Simulation summary

α-cristobalite SiO2(101) surface with 4.9 single silanol groups/nm², reaction O-Ta(NMe2)4* + H2O2 → O-Ta(NMe2)3(OOH)* + HNMe2 (co-reactant's ligand exchange; following O-H* + Ta(NMe2)5 → O-Ta(NMe2)4* + HNMe2; the grafted Ta is bonded to one O of the surface), 1.63 nm² cell
functional: r2SCAN+rVV10
remark: so low a frequency is only rough
lower bound on the transition state's imaginary frequency: 125 cm-1

monoclinic HfO2 (space group P21/c), N on O's site next to Ta on Hf's site, charge -1, spin 1/2, on the O site with 4 Hf at a mean 2.20 Å, about C1 symmetry, nucleus: N with 3 Hf at 2.11 to 2.16 Å and 1 Ta at 2.12 Å, part of the defect, 2.12 Å from the atom with the most spin
functional: PBEsol on HSE06 geometries
isotropic ¹⁴N hyperfine coupling a: -1.63 MHz
axial ¹⁴N hyperfine coupling b (A∥ = a + 2b): 1.20 MHz
quadrupole coupling eQVzz/h of ¹⁴N: -0.74 MHz
net spin on the atom (in its Voronoi cell): 0.029 electrons

initially bare rutile GeO2(110), after adsorbing 2.8 HCl per nm², reaction HCl(g) → HCl(surface, split or whole), 1.07 nm² cell
functional: r2SCAN+rVV10
remark: not checked against measurements; sensitive to the slab's thickness
mean reaction energy (from zero up to this coverage): -1.80 eV
mean reaction energy (from 1.9 per nm² up to this coverage): -1.71 eV

gas-phase abstraction Ru(EtCp)(dmpd) + F → Ru(cyclo[C(CHCH3)CHCHCHCH])(dmpd) + HF, dmpd: 2,4-dimethylpentadienyl
functional: PBE0-D3(BJ)//ωB97X-D3(BJ)
remark: the same calculation in ωB97M-V missed its lab check on transition metals' reaction enthalpies
reaction enthalpy at 298 K: -188.9 kJ/mol

(110) surface of silicon with every outermost atom terminated by a single hydrogen atom, etch step (*Si)(*SiH)2Si• + NF3(g) → (*Si)(*SiH)2SiF + NF2(g) (the dangling bond taking F from NF3), 1.25 nm² cell
functional: r2SCAN+rVV10
remark: its k-points omit Γ, so the gap may be too wide
highest occupied level of the slab (before the step, relative to vacuum): -5.07 eV
lowest unoccupied level of the slab (before the step, relative to vacuum): -3.87 eV
highest occupied level of the slab (after the step, with any gaseous product gone, relative to vacuum): -5.45 eV

hydroxylated β-Ga2O3(010), with 5.8 terminal OH and 5.8 bridging OH per nm², N atom (in C11H25HfN3; bonded to 2 C and Hf) of reacted HfCp(NMe2)3 (turned into C11H25HfN3 (with H2 from the slab, on O)), coverage 0.73 per nm²
functional: r2SCAN on r2SCAN+rVV10 geometries
remark: other products may be lower
Bader charge of N (ground state): -1.27 e
Bader charge of N (with the core hole, counting its charge): -1.19 e
adsorbate's gain of Bader electrons with the core hole (which overstates the charge transfer): 0.15

clean h-La2O3(0001) surface, Mo atom (bonded to 6 C) of intact adsorbed Mo(CO)6, coverage 0.83 per nm²
functional: r2SCAN ΔSCF on r2SCAN+rVV10 geometries
remark: not checked against measurements; a bond of the surface opens; less sure for a transition metal in a compound
initial-state part of the Mo 3d5/2 shift (relative to Mo bonded to 6 C in gaseous hexacarbonylmolybdenum): -1.12 eV

reaction Rh(C2H4)2(Cp)* → Rh(C2H4)2* + (Cp)* on Rh(211) precovered with 7.9 O per nm², 1.78 nm² cell
functional: harmonic transition-state theory on RPBE//rev-vdW-DF2
remark: the layer rearranges into a higher form than its reference, and a lower one may exist; an adsorbate's ring lies on the surface, and has nearly left its metal; an adsorbed state may be short-lived; only an estimate, as no saddle converged; may be too fast, as any rise to the separated fragments isn't counted; the reactant is unbound in this method, so this means little
log10 of the forward rate constant in s⁻¹ (200 °C): 11.3
log10 of the forward rate constant in s⁻¹ (300 °C): 11.7
log10 of the forward rate constant in s⁻¹ (400 °C): 12.1